First-principles data

## PdAuGa2 (C2/m)
r²SCAN results
ratio of absorption cross-section to particle volume for a small sphere suspended in water at wavelengths of 400 to 700 nm: 18 μm²/μm³
ratio of absorption cross-section to particle volume for a small sphere suspended in water at wavelengths of 700 to 1350 nm: 5.4 μm²/μm³

## La2GaSi3 (Imm2)
r²SCAN results
ratio of absorption cross-section to particle volume for a small sphere suspended in water at wavelengths of 400 to 700 nm: 16 μm²/μm³
ratio of absorption cross-section to particle volume for a small sphere suspended in water at wavelengths of 700 to 1350 nm: 6.1 μm²/μm³

## Sn4SbTe7 (P-3m1)
r2SCAN+rVV10 results
ratio of absorption cross-section to particle volume for a small sphere suspended in water at wavelengths of 400 to 700 nm: 10 μm²/μm³
ratio of absorption cross-section to particle volume for a small sphere suspended in water at wavelengths of 700 to 1350 nm: 4.3 μm²/μm³

## HfZrSnC (P-3m1)
r²SCAN results
ratio of absorption cross-section to particle volume for a small sphere suspended in water at wavelengths of 400 to 700 nm: 13 μm²/μm³
ratio of absorption cross-section to particle volume for a small sphere suspended in water at wavelengths of 700 to 1350 nm: 6.7 μm²/μm³

## ScAuGe (P-62m)
r²SCAN results
ratio of absorption cross-section to particle volume for a small sphere suspended in water at wavelengths of 400 to 700 nm: 11 μm²/μm³
ratio of absorption cross-section to particle volume for a small sphere suspended in water at wavelengths of 700 to 1350 nm: 4.0 μm²/μm³

## Ca5Au2In (I4/mcm)
r²SCAN results
ratio of absorption cross-section to particle volume for a small sphere suspended in water at wavelengths of 400 to 700 nm: 46 μm²/μm³
ratio of absorption cross-section to particle volume for a small sphere suspended in water at wavelengths of 700 to 1350 nm: 5.9 μm²/μm³

## CaAu2 (P63/mmc)
r²SCAN results
ratio of absorption cross-section to particle volume for a small sphere suspended in water at wavelengths of 400 to 700 nm: 22 μm²/μm³
ratio of absorption cross-section to particle volume for a small sphere suspended in water at wavelengths of 700 to 1350 nm: 12 μm²/μm³

## ZrPd7Al2 (I4/mmm)
r²SCAN results
ratio of absorption cross-section to particle volume for a small sphere suspended in water at wavelengths of 400 to 700 nm: 12 μm²/μm³
ratio of absorption cross-section to particle volume for a small sphere suspended in water at wavelengths of 700 to 1350 nm: 3.1 μm²/μm³

## La2CuZn4Ge3 (P-4m2)
r²SCAN results
ratio of absorption cross-section to particle volume for a small sphere suspended in water at wavelengths of 400 to 700 nm: 12 μm²/μm³
ratio of absorption cross-section to particle volume for a small sphere suspended in water at wavelengths of 700 to 1350 nm: 4.5 μm²/μm³

## BaIr2GeB (I4mm)
r²SCAN results
ratio of absorption cross-section to particle volume for a small sphere suspended in water at wavelengths of 400 to 700 nm: 14 μm²/μm³
ratio of absorption cross-section to particle volume for a small sphere suspended in water at wavelengths of 700 to 1350 nm: 8.3 μm²/μm³

## Y2FeRu3 (R-3m)
r²SCAN results
ratio of absorption cross-section to particle volume for a small sphere suspended in water at wavelengths of 400 to 700 nm: 13 μm²/μm³
ratio of absorption cross-section to particle volume for a small sphere suspended in water at wavelengths of 700 to 1350 nm: 3.0 μm²/μm³

## Ca2RhSi2 (C2/m)
r²SCAN results
ratio of absorption cross-section to particle volume for a small sphere suspended in water at wavelengths of 400 to 700 nm: 18 μm²/μm³
ratio of absorption cross-section to particle volume for a small sphere suspended in water at wavelengths of 700 to 1350 nm: 7.2 μm²/μm³

## YIrPdSi2 (I-4m2)
r²SCAN results
ratio of absorption cross-section to particle volume for a small sphere suspended in water at wavelengths of 400 to 700 nm: 22 μm²/μm³
ratio of absorption cross-section to particle volume for a small sphere suspended in water at wavelengths of 700 to 1350 nm: 5.0 μm²/μm³

## ScCu6In6 (Immm)
r²SCAN results
ratio of absorption cross-section to particle volume for a small sphere suspended in water at wavelengths of 400 to 700 nm: 10 μm²/μm³
ratio of absorption cross-section to particle volume for a small sphere suspended in water at wavelengths of 700 to 1350 nm: 4.6 μm²/μm³

## BaPd2Sb (Pmmn)
r2SCAN+rVV10 results
ratio of absorption cross-section to particle volume for a small sphere suspended in water at wavelengths of 400 to 700 nm: 23 μm²/μm³
ratio of absorption cross-section to particle volume for a small sphere suspended in water at wavelengths of 700 to 1350 nm: 8.4 μm²/μm³

## Sr2MgPd4P3 (P-4m2)
r²SCAN results
ratio of absorption cross-section to particle volume for a small sphere suspended in water at wavelengths of 400 to 700 nm: 26 μm²/μm³
ratio of absorption cross-section to particle volume for a small sphere suspended in water at wavelengths of 700 to 1350 nm: 9.2 μm²/μm³

## TiV2Mo (P4/mmm)
r²SCAN results
ratio of absorption cross-section to particle volume for a small sphere suspended in water at wavelengths of 400 to 700 nm: 11 μm²/μm³
ratio of absorption cross-section to particle volume for a small sphere suspended in water at wavelengths of 700 to 1350 nm: 4.4 μm²/μm³

## SrLaPd2 (P21/m)
r²SCAN results
ratio of absorption cross-section to particle volume for a small sphere suspended in water at wavelengths of 400 to 700 nm: 19 μm²/μm³
ratio of absorption cross-section to particle volume for a small sphere suspended in water at wavelengths of 700 to 1350 nm: 7.5 μm²/μm³

## tin ditelluride (SnTe2) (P21/m)
r2SCAN+rVV10 results
ratio of absorption cross-section to particle volume for a small sphere suspended in water at wavelengths of 400 to 700 nm: 13 μm²/μm³
ratio of absorption cross-section to particle volume for a small sphere suspended in water at wavelengths of 700 to 1350 nm: 3.0 μm²/μm³

## NiPt3B2 (Pm)
r²SCAN results
ratio of absorption cross-section to particle volume for a small sphere suspended in water at wavelengths of 400 to 700 nm: 14 μm²/μm³
ratio of absorption cross-section to particle volume for a small sphere suspended in water at wavelengths of 700 to 1350 nm: 6.2 μm²/μm³

## Pt8Ge2B (C2/m)
r²SCAN results
ratio of absorption cross-section to particle volume for a small sphere suspended in water at wavelengths of 400 to 700 nm: 15 μm²/μm³
ratio of absorption cross-section to particle volume for a small sphere suspended in water at wavelengths of 700 to 1350 nm: 4.4 μm²/μm³

## V2Ru3Pt3 (Pmmm)
r²SCAN results
ratio of absorption cross-section to particle volume for a small sphere suspended in water at wavelengths of 400 to 700 nm: 6.3 μm²/μm³
ratio of absorption cross-section to particle volume for a small sphere suspended in water at wavelengths of 700 to 1350 nm: 2.2 μm²/μm³

## Mg4Rh3Pd (I4/mmm)
r²SCAN results
ratio of absorption cross-section to particle volume for a small sphere suspended in water at wavelengths of 400 to 700 nm: 23 μm²/μm³
ratio of absorption cross-section to particle volume for a small sphere suspended in water at wavelengths of 700 to 1350 nm: 6.2 μm²/μm³

## Y2Ni4GeP3 (P-4m2)
r²SCAN results
ratio of absorption cross-section to particle volume for a small sphere suspended in water at wavelengths of 400 to 700 nm: 16 μm²/μm³
ratio of absorption cross-section to particle volume for a small sphere suspended in water at wavelengths of 700 to 1350 nm: 7.7 μm²/μm³

## SrMg3Sn2 (C2/m)
r²SCAN results
ratio of absorption cross-section to particle volume for a small sphere suspended in water at wavelengths of 400 to 700 nm: 11 μm²/μm³
ratio of absorption cross-section to particle volume for a small sphere suspended in water at wavelengths of 700 to 1350 nm: 3.4 μm²/μm³

## PdCu2Au3In3 (P-62m)
r²SCAN results
ratio of absorption cross-section to particle volume for a small sphere suspended in water at wavelengths of 400 to 700 nm: 18 μm²/μm³
ratio of absorption cross-section to particle volume for a small sphere suspended in water at wavelengths of 700 to 1350 nm: 2.4 μm²/μm³

## ZrPtAuZn (F-43m)
r²SCAN results
ratio of absorption cross-section to particle volume for a small sphere suspended in water at wavelengths of 400 to 700 nm: 22 μm²/μm³
ratio of absorption cross-section to particle volume for a small sphere suspended in water at wavelengths of 700 to 1350 nm: 5.4 μm²/μm³

## Zr6Sb2As (Amm2)
r²SCAN results
ratio of absorption cross-section to particle volume for a small sphere suspended in water at wavelengths of 400 to 700 nm: 18 μm²/μm³
ratio of absorption cross-section to particle volume for a small sphere suspended in water at wavelengths of 700 to 1350 nm: 3.7 μm²/μm³

## Mg2Ni3Sn2 (R3m)
r²SCAN results
ratio of absorption cross-section to particle volume for a small sphere suspended in water at wavelengths of 400 to 700 nm: 19 μm²/μm³
ratio of absorption cross-section to particle volume for a small sphere suspended in water at wavelengths of 700 to 1350 nm: 7.5 μm²/μm³

## ordered Pd3Sn0.75Si0.25 (P4/mmm)
r²SCAN results
ratio of absorption cross-section to particle volume for a small sphere suspended in water at wavelengths of 400 to 700 nm: 13 μm²/μm³
ratio of absorption cross-section to particle volume for a small sphere suspended in water at wavelengths of 700 to 1350 nm: 2.4 μm²/μm³

## LaCo2SiP (I4mm)
r²SCAN results
ratio of absorption cross-section to particle volume for a small sphere suspended in water at wavelengths of 400 to 700 nm: 16 μm²/μm³
ratio of absorption cross-section to particle volume for a small sphere suspended in water at wavelengths of 700 to 1350 nm: 8.2 μm²/μm³

## CrCo2Ir (Cmcm)
r²SCAN results
ratio of absorption cross-section to particle volume for a small sphere suspended in water at wavelengths of 400 to 700 nm: 7.6 μm²/μm³
ratio of absorption cross-section to particle volume for a small sphere suspended in water at wavelengths of 700 to 1350 nm: 2.2 μm²/μm³